DFT results

At the r2SCAN level, Rh7Ru5 (Cmmm) shows an imaginary part of the interband dielectric function at 3 eV of 19 and an imaginary part of the interband dielectric function at 5 eV of 4.0. At the r2SCAN level, Ga3Ag7 (C2/m) shows an imaginary part of the interband dielectric function at 3 eV of 5.6 and an imaginary part of the interband dielectric function at 5 eV of 3.9. According to r2SCAN, SnPd6Ca (P-6m2) has an imaginary part of the interband dielectric function at 3 eV of 8.7 and an imaginary part of the interband dielectric function at 5 eV of 5.9. According to r2SCAN, Pt4Ir2W (C2/m) has an imaginary part of the interband dielectric function at 3 eV of 23 and an imaginary part of the interband dielectric function at 5 eV of 7.4.